With HSE06, we obtain for Sc6BTe5 (space group C2/m, monoclinic) a sizes of the largest moments within atomic spheres (Sc) of 0.22 μB and a sizes of the largest moments within atomic spheres (B) of 0.13 μB.